First-principles data

| Crystal | System | Functional | Remark | Result |
|---|---|---|---|---|
| a free-standing (100) film of 6 cation layers cut from β (C2/m) Ga2O3 | indexed on a 12.2 × 3.0 × 5.8 Å cell, 2×1 cell, bare | r²SCAN+rVV10 | not checked against measurements | specific surface energy (mean of both faces) 0.9 J m⁻²; energy relative to the bulk β (C2/m) phase 163.7 meV per cation; magnitude of the vacuum potential step across the slab 0.00 eV |
| freestanding (011)-oriented monoclinic ZrO<sub>2</sub> (P21/c) thin film with a thickness of 8 cation layers | NH<sub>3</sub> adsorbed on both faces, 3 per 38 Å² on each | r²SCAN+rVV10 | not checked against measurements | specific surface energy (mean of both faces, relative to the crystal and free NH3 at 0 K) 0.3 J m⁻²; relative energy ΔE taking the bulk m-phase (P21/c) and isolated NH<sub>3</sub> at 0 K as zero 95.9 meV per cation; average adsorption energy E<sub>ads</sub> per NH<sub>3</sub> molecule, referenced to the clean slab (negative if favourable) -1.166 eV |
| free-standing (110) slab of tetragonal (P42/nmc) Hf<sub>0.5</sub>Zr<sub>0.5</sub>O<sub>2</sub> with 4 cation layers | 2 H<sub>2</sub>O adsorbed on each side of the slab per 26 Å² cell, Hf and Zr on alternating planes, indexed to a 3.6 × 3.6 × 5.2 Å bulk cell | HSE06 on r²SCAN+rVV10 geometries | the same calculation in r2SCAN+rVV10 missed its lab check | specific surface energy (mean of both faces, relative to the crystal and free H2O at 0 K) -0.1 J m⁻² |
| freestanding (-101)-oriented monoclinic HfO<sub>2</sub> (P21/c) thin film with a thickness of 8 cation layers | under +3% biaxial strain, clean surfaces | LDA on r²SCAN+rVV10 geometries | not checked against measurements | specific surface energy (mean of both faces, relative to the equally strained crystal) 1.5 J m⁻²; E − E<sub>bulk</sub>(monoclinic P21/c, unstrained) 535.0 meV per cation; relative energy of the identically strained bulk counterpart (unstrained monoclinic P21/c bulk taken as zero) 112.8 meV per cation; magnitude of the vacuum potential step across the slab 0.00 eV |